Simulation summary

Compound & Space group & Case & Functional & Computed VBM–CBM gap [eV] \\
\hline
SrAl$_2$HfO$_6$ & R32 & at 4 gigapascals & r²SCAN & 4.40 \\